Computed values

At the r²SCAN level, Y3AgSiS7 (space group P63) (at 300 K) shows a phonon frequency below which 50% of the heat is carried of 50 cm-1 and a phonon frequency below which 90% of the heat is carried of 110 cm-1.

At the r2SCAN with spin–orbit coupling level, Cu3PSe2S2 (space group Pmn21) (remark: The undoped crystal's own electrons and holes change the coefficient by 10 μV/K or more up to 10¹⁹ per cm³ at 900 K, and the second set's often at heavier doping and lower temperature too. Those values hang on the gap, and on giving electrons and holes the same relaxation time. r2SCAN usually makes a gap too narrow. HSE06 gives these bands a gap of 1.56 eV) shows a Seebeck coefficient at zero doping and T = 600 K of -195 μV K⁻¹ and a Seebeck coefficient at zero doping and T = 900 K of -95 μV K⁻¹.

At the r²SCAN level, CdLi2SiO4 (space group Pnma) shows an isochoric specific heat capacity (298 K) of 0.632 kJ/(kg K).

At the r²SCAN level, NbCu3TeSe3 (space group R3m) shows a Cu-projected mean phonon frequency of 132 cm-1, a Nb-projected mean phonon frequency of 225 cm-1, a Te-projected mean phonon frequency of 121 cm-1 and a Se-projected mean phonon frequency of 160 cm-1.

According to HSE06 with spin–orbit coupling, mobile electrons in rock-salt zinc selenide has a Seebeck coefficient S at T = 900 K and doping concentration 1e+18 cm⁻³ of 40 μV K⁻¹, a Seebeck coefficient S at T = 900 K and doping concentration 1e+19 cm⁻³ of 38 μV K⁻¹ and a Seebeck coefficient S at T = 900 K and doping concentration 1e+20 cm⁻³ of 22 μV K⁻¹.

According to r²SCAN, perovskite NbCaO3 has an axial thermal expansivity (1/a)(da/dT) at 300 K of 0.7 ×10⁻⁶ K⁻¹, a linear thermal expansion coefficient αb at 300 K of 11.1 ×10⁻⁶ K⁻¹ and a c-axis CTE at 300 K of 13.1 ×10⁻⁶ K⁻¹.

At the r2SCAN with spin–orbit coupling level, mobile electrons in BaSbF5 (space group Pbcm) shows a Seebeck coefficient S at T = 300 K and doping concentration 1e+18 cm⁻³ of -470 μV K⁻¹, a Seebeck coefficient S at T = 300 K and doping concentration 1e+19 cm⁻³ of -277 μV K⁻¹, a Seebeck coefficient S at T = 300 K and doping concentration 1e+20 cm⁻³ of -133 μV K⁻¹ and a Seebeck coefficient S at T = 300 K and doping concentration 1e+21 cm⁻³ of -51 μV K⁻¹.

According to HSE06 with spin–orbit coupling, mobile electrons in apatite-type Sr5As3O12F has a Seebeck coefficient S at T = 900 K and doping concentration 1e+18 cm⁻³ of -534 μV K⁻¹, a Seebeck coefficient S at T = 900 K and doping concentration 1e+19 cm⁻³ of -337 μV K⁻¹ and a Seebeck coefficient S at T = 900 K and doping concentration 1e+20 cm⁻³ of -156 μV K⁻¹.